Computed values

Cu<sub>2</sub>SrBaS<sub>2</sub>F<sub>2</sub> (space group P4mm, #99) / PET-MAD-S 1.6 (machine-learned potential) / shear modulus (Hill average) 30.89 GPa / Young's modulus (Hill average) 80.47 GPa / elastic constant C11 119.1 GPa / elastic constant C12 36.26 GPa / elastic constant C13 50.97 GPa / elastic constant C33 96.49 GPa
AuFePd<sub>2</sub> (space group P4/mmm, #123) / EAM (force field) / shear modulus (Hill average) 44.48 GPa / Young's modulus (Hill average) 122.9 GPa / elastic constant C11 251.0 GPa / elastic constant C12 127.3 GPa / elastic constant C13 159.5 GPa / elastic constant C33 180.4 GPa